DFT results

| Compound | Space group | Method | D(E) averaged from about 0.2 eV below to about 0.2 eV above E_F [states/eV per atom] |
|---|---|---|---|
| intermetallic RuNiCu₃ | I4mm | LDA | 1.012 |